Calculated properties

CdCN2 in R-3m by RPA@r2SCAN => formation energy 0.11 eV/atom